Computed values

r2SCAN meta-GGA predicts that Lu2AlWN5 [P21/c] (no spin) has a theoretical density of 8.11 g/cm^3 and a cohesive energy (E$_{coh}$) of 6.29 eV per atom. r²SCAN+rVV10 predicts that LiMo$_{4}$Co$_{5}$Ge$_{5}$ [I$\bar{4}$] has a theoretical density of 8.12 g/cm^3, a signed distance to the hull of all other phases (positive above) of -24 meV/atom and a cohesive energy (E$_{coh}$) of 4.90 eV per atom. r²SCAN+rVV10 predicts that InNbF$_{8}$ [Pbcn] has a theoretical density of 4.30 g/cm^3, a signed distance to the hull of all other phases (positive above) of 8 meV/atom and a cohesive energy (E$_{coh}$) of 4.80 eV per atom. r2SCAN meta-GGA gives Cu4HfO4 [P4/mmm] a theoretical density of 7.66 g/cm^3, a signed distance to the hull of all other phases (positive above) of 254 meV/atom, a cohesive energy (E$_{coh}$) of 5.06 eV per atom and an electronic density of states at the Fermi level N(E$_{F}$) of 0.16 per eV per atom.